Simulation summary

1. As₂Se₃, neutral As-site vacancy (3-fold site) in a sheet, 30-atom supercell: r2SCAN (remark: doubtful) total spin magnetic moment of the cell 0.385 μB, largest on-site spin moment 0.035 μB
2. zincblende GaAs (F4̄3m), neutral Ga on the As site, 32-atom supercell: PBE (remark: doubtful: the moment doesn't fit the electron count, so bands are partly filled on this k-mesh) total spin magnetic moment of the cell 0.886 μB, largest on-site spin moment 0.092 μB
3. ScIn₃O₆ (R3), Cd replacing In (site 2 of 3), 16.7% Cd-doped: AM05 total spin magnetic moment of the cell 1 μB, largest on-site spin moment 0.158 μB
4. Cs₂NaAlCl₆ (Fm3̄m), neutral Cl-site vacancy, 30-atom supercell: r2SCAN total spin magnetic moment of the cell 1 μB, largest on-site spin moment 0.176 μB
5. TlBiS₂ (R3̄m), P replacing S, +1.5% equibiaxial strain parallel to (0001), P doping level 12.5%: PBE (remark: doubtful) total spin magnetic moment of the cell 0.131 μB, largest on-site spin moment 0.025 μB
6. La₄MgOS₆ (P6₃mc), Bi replacing Mg, sublattice concentration 1/4: r2SCAN total spin magnetic moment of the cell 1 μB, largest on-site spin moment 0.171 μB
7. HfZrSi2O8 (I-4m2), neutral H interstitial, 36-atom cell: PBEsol (remark: doubtful: the moment doesn't fit the electron count, so bands are partly filled on this k-mesh) total spin magnetic moment of the cell 0.830 μB, largest on-site spin moment 0.425 μB
8. Li₂S (Immm), Cl replacing S, +3.6% biaxial strain in the (110) plane, 1/16 doping: PBE+D3(BJ) (remark: doubtful) total spin magnetic moment of the cell 0.000 μB, largest on-site spin moment 0.000 μB
9. CaMgF4 (I41md), Al substituting for Ca, 1 in 4: r2SCAN (remark: doubtful) total spin magnetic moment of the cell 0.481 μB, largest on-site spin moment 0.061 μB
10. YInAlN₃ (P3m1), Si replacing N (next to 3 Al and 3 Y), sublattice concentration 1/12: r2SCAN (remark: doubtful) total spin magnetic moment of the cell 0.917 μB
11. YBi₂O₄Cl (P4/mmm), Cd replacing Bi, 25% Cd-doped: PBEsol (remark: doubtful) total spin magnetic moment of the cell 0.423 μB, largest on-site spin moment 0.071 μB
12. InGaZnO₄ (R3m), neutral Ga-site vacancy, 28-atom supercell: PBEsol total spin magnetic moment of the cell 3 μB, largest on-site spin moment 0.378 μB